## Ag2HgGeSSe3 (Cm), (001)-plane biaxial strain: -0.5%
r2SCAN meta-GGA results
maximum first-shell bond length around silver: 2.678 Å
lattice strain perpendicular to the (001) planes: 0.717 %

## CsRbAgSb (Ama2), +3% biaxial strain in the (001) plane
r2SCAN meta-GGA results
maximum first-shell bond length around silver: 2.717 Å
lattice strain perpendicular to the (001) planes: -1.229 %

## Cs2AgAuTiS4 (C222), under an applied pressure of 2 GPa
r2SCAN meta-GGA results
maximum first-shell bond length around silver: 2.534 Å
relative volume change: -5.873 %

## CaAg3Ga2 (Cmmm), (001)-plane biaxial strain: +1%
r2SCAN meta-GGA results
maximum first-shell bond length around silver: 3.496 Å
lattice strain perpendicular to the (001) planes: -0.665 %